r2SCAN+rVV10 predicts that Au (110) (Fm3̄m) on top of NaInSe₂ (011̄2) (R3̄m), fit 3 (remark: this method failed a lab check: work of separation) has an interface separation energy of 0.938 J m⁻².

r2SCAN+rVV10 gives CaO (100) (Fm3̄m) on top of ZnAs (100) (Pbca) an interface separation energy of 0.384 J m⁻², a minimum interfacial distance of 2.90 angstrom and an interface dipole barrier of -0.702 eV.